Computed values

Within r²SCAN+rVV10, orthorhombic Sc5Sb2Te (#62) is found to have a calculated density of 5.42 g/cm3, an energy relative to the most stable decomposition products of 10 meV per atom, a cohesive energy per atom of 4.66 eV atom⁻¹ and a D(EF) of 0.69 per eV per atom.
trigonal Na6Sr18InRu5O36 (#147) was studied in r²SCAN, where its formation energy per atom equals -2.41 eV atom⁻¹.
Mg3Te2Se (Cc) was studied in r²SCANh, where its magnetic moment per atom equals 0.00 μ_B/atom.
Within r²SCAN, harmonic, hexagonal Mg10Zn3Ga3 (#189) is found to have a lowest Γ-point optical phonon frequency (r2SCAN, negative if imaginary) of -23 cm⁻¹, a highest Γ-point phonon frequency without LO-TO splitting (r2SCAN) of 360 cm⁻¹, a r2SCAN frequency of the softest cell-doubling mode (imaginary shown as negative) of -24 cm⁻¹, a phonon ω_min (r2SCAN, negative if imaginary, else 0) of -24 cm⁻¹ and a highest lattice vibrational frequency from the r2SCAN meta-GGA of 360 cm⁻¹.
tetragonal Mn3O2F4 (#136) was studied in r²SCAN+U, where its magnetic moment per atom equals 0.00 μ_B/atom.
tetragonal MgPd14Ga (#123) was studied in r²SCAN, where its K0 equals 173 GPa.
Within r²SCAN, the orthorhombic Dy2Ta3Ge4 (011) surface (#62) is found to have a surface energy γ of 1.87 J m-2.
monoclinic BaLa2BeO5 (#14) was studied in r²SCAN, where its magnetic moment per atom equals 0.00 μ_B/atom.